{"compound": "ordered Hf0.75Ti0.25S1.25Se0.75", "system": "two-dimensional crystal", "method": "r2SCAN-L", "electron affinity [eV]": 5.26}
{"compound": "trigonal CoPbO6At(11-20) surface", "space_group": "P312", "system": "7.8 Å thick film", "method": "PBEsol", "remark": "doubtful: the cell isn't fully relaxed", "surface energy [J/m2]": 0.64}
{"compound": "orthorhombic Rb2CdFCl3", "space_group": "Immm", "method": "HSE12s", "electron effective mass [m_e]": 0.46}
{"compound": "Ga2AlAs3", "space_group": "R3", "system": "neutral As vacancy (site 3 of 4), 48-atom cell", "method": "LDA", "remark": "doubtful", "calculated widest gap near the Fermi level [eV]": 0.793}
{"compound": "cubic Pt3In7", "space_group": "Im-3m", "system": "Cu_In center (4-fold site), 1 out of 28", "method": "r²SCAN", "lattice constant a [Å]": 9.474, "mean distance from the doped site to its 4 nearest neighbours [Å]": 2.771, "change in volume per atom [%]": -0.940}
{"compound": "D024 TiPd3", "space_group": "P6_3/mmc", "system": "substitutional vanadium impurity at the Ti site (site 2 of 2), 1 out of 12", "method": "r²SCAN", "remark": "doubtful: the run may have ended in a false, metastable or unconverged electronic or spin state", "density of states within about 0.4 eV of the Fermi level [states/eV per atom]": 0.357, "spin polarisation near the Fermi level [%]": 25.06, "net spin moment of the cell [μB]": 2.607, "largest spin moment on one atom [μB]": 2.143}
{"compound": "monoclinic NaFeO2 (sodium ferrite)", "space_group": "Pc", "system": "Cl_O center (site 2 of 2), 1 out of 16", "method": "r2SCAN+rVV10", "calculated gap between filled and empty levels [eV]": 0.582}
{"compound": "rhombohedral PdAuBi6", "space_group": "R-3", "system": "Bi_Au^{0} center, supercell size: 32 atoms", "method": "r²SCAN", "mean outward shift of the defect site's first shell of neighbours [Å]": 0.252, "largest shift of a host atom [Å]": 0.263}